{"compound": "BaCa3Rh6Cu2", "space_group": "R3m", "system": "-3.6% axial strain in the [0001] direction", "method": "r2SCAN meta-GGA", "average transverse strain [%]": 0.999}
{"compound": "Ti2PtCuAl2", "space_group": "P-6m2", "system": "-0.8% axial strain in the [1-100] direction", "method": "r2SCAN meta-GGA", "average transverse strain [%]": 0.277}
{"compound": "Mo3InO9", "space_group": "P6mm", "system": "+3.6% uniaxial strain along [0001]", "method": "r2SCAN meta-GGA", "average transverse strain [%]": -0.452}
{"compound": "W6Cu7", "space_group": "R-3m", "system": "+2% axial strain in the [1-100] direction", "method": "r2SCAN meta-GGA", "average transverse strain [%]": -0.716}
{"compound": "W2TiMoTe8", "space_group": "P3m1", "system": "-1.6% axial strain in the [1-100] direction", "method": "r2SCAN+rVV10", "average transverse strain [%]": 0.397}
{"compound": "TiCr2AlC2", "space_group": "P6_3/mmc", "system": "+1% axial strain in the [0001] direction", "method": "GGA-PBEsol", "average transverse strain [%]": -0.299}
{"compound": "Na4UO5", "space_group": "I4/m", "system": "+2.25% axial strain in the [001] direction", "method": "r2SCAN meta-GGA", "average transverse strain [%]": -0.752}
{"compound": "MgCdZn4Se6", "space_group": "P3m1", "system": "-1.5% axial strain in the [1-100] direction", "method": "HSE06 hybrid DFT", "average transverse strain [%]": 0.471}
{"compound": "SmCo2P2", "space_group": "I4/mmm", "system": "+1.6% uniaxial strain along [001]", "method": "GGA-PBEsol", "average transverse strain [%]": -0.395}
{"compound": "Ge3Si3N8", "space_group": "R3", "system": "-3% axial strain in the [0001] direction", "method": "HSE06 hybrid DFT", "average transverse strain [%]": 0.607}
{"compound": "Y6IrO12", "space_group": "R-3", "system": "+3% axial strain in the [0001] direction", "method": "r2SCAN meta-GGA", "average transverse strain [%]": -0.785}
{"compound": "1T-NbSe2", "system": "+2.4% axial strain in the [11-20] direction", "method": "r2SCAN+D3(BJ)", "average transverse strain [%]": -0.495}
{"compound": "stannite Cu2MnSnS4", "space_group": "I-42m", "system": "+0.5% uniaxial strain along [001]", "method": "GGA-PBEsol", "average transverse strain [%]": -0.194}
{"compound": "Zr2Ti2CN3", "space_group": "R3m", "system": "+2.4% uniaxial strain along [0001]", "method": "r2SCAN meta-GGA", "average transverse strain [%]": -0.591}
{"compound": "CdI2-type HfSe2", "system": "-1.5% axial strain in the [0001] direction", "method": "HSE06+D3", "average transverse strain [%]": 0.057}
{"compound": "ScCr2AlO6", "space_group": "R3", "system": "-0.8% axial strain in the [0001] direction", "method": "GGA-PBEsol", "average transverse strain [%]": 0.232}
{"compound": "Ca2H3Br", "space_group": "P-3m1", "system": "-0.8% uniaxial strain along [0001]", "method": "HSE06 hybrid DFT", "average transverse strain [%]": 0.113}
{"compound": "SnGeO3", "space_group": "R-3", "system": "+1% axial strain in the [11-20] direction", "method": "r2SCAN+rVV10", "average transverse strain [%]": -0.303}
{"compound": "CaAu2Sn7", "space_group": "I4/mmm", "system": "+2.25% axial strain in the [001] direction", "method": "r2SCAN meta-GGA", "average transverse strain [%]": -0.787}
{"compound": "In3GaSe4", "space_group": "P3m1", "system": "-1.6% axial strain in the [11-20] direction", "method": "r2SCAN+D3(BJ)", "average transverse strain [%]": 0.421}
{"compound": "Ce2AgAuSi2", "space_group": "P3m1", "system": "-1.5% axial strain in the [1-100] direction", "method": "GGA-PBEsol", "average transverse strain [%]": 0.644}
{"compound": "Ti3Co3Ge2Si", "space_group": "P-62m", "system": "-1% axial strain in the [11-20] direction", "method": "GGA-PBEsol", "average transverse strain [%]": 0.306}
{"compound": "Sr3BiO6", "space_group": "R-3", "system": "+1% axial strain in the [0001] direction", "method": "r2SCAN meta-GGA", "average transverse strain [%]": -0.197}
{"compound": "KNaPH", "space_group": "P3m1", "system": "+1.5% uniaxial strain along [11-20]", "method": "HSE06 hybrid DFT", "average transverse strain [%]": -0.327}